Simulation summary

Task: estimate the DFT-r2SCAN result for a (102) slab of Dy$_3$Er$_3$Pb$_2$B$_2$ (space group Amm2, #38).
Answer: specific surface energy 1.15 J/m²

Task: estimate the r2SCAN+U result for Sr$_2$YFeO$_6$ (space group P2$_1$/c, #14).
Answer: calculated Kane energy E$_P$ of the lowest direct interband transition 0.00 eV, calculated offset of the absorption edge above E$_g$ 0.27 eV, birefringence Δn at 589 nm 0.050 and refractive index at a wavelength of 589 nm 2.89